DFT results

rev-vdW-DF2 predicts that the reaction H2O2* → 2 OH* on Rh(111) precovered with 1.3 hfac per nm² (1.57 nm² cell, hfac: hexafluoroacetylacetonate) (remark: the saddle is mainly another motion than the bond's breaking) has a TS bond distance of the cleaving O–O bond of 1.51 Å, an imaginary frequency of the transition state (magnitude, rigid slab) of 48 cm^-1, a Bader charge on the adsorbate in the transition state (net) of 0.07 e and a zero-point energy correction to the forward activation energy of -0.01 eV.